DFT results

| crystal | system | functional | remark | theoretical band gap (counting any defect levels) [eV] |
|---|---|---|---|---|
| tetragonal (P42/nmc) ZrO2 with Y on 3.12% of the cation sites and F on 1.56% of the anion sites | stress-free, one quasi-random Zr31YO63F cell | r²SCAN | not checked against measurements | 4.59 |